Calculated properties

## AgGaSTe (I2_12_12_1)
GW (G₀W₀@PBEsol) results
calculated bandgap energy: 1.33 eV

## BSi2As (I-42d)
r2SCAN+SOC results
calculated bandgap energy: 0.22 eV

## Zr2TiC3 (I4/mmm)
PBEsol results
calculated bandgap energy: 0.00 eV

## Ti2V (Cmcm)
HSEsol+SOC results
calculated bandgap energy: 0.00 eV

## CaZn3S2Se2 (Amm2)
PBEsol results
calculated bandgap energy: 1.09 eV

## nickel disilicide (I4/mcm)
HSE06 results
calculated bandgap energy: 0.00 eV

## Pb3SnTe4 (P4/mmm)
r2SCAN results
calculated bandgap energy: 0.59 eV

## Ga2SSe2 (Imm2)
HSE12s results
calculated bandgap energy: 2.51 eV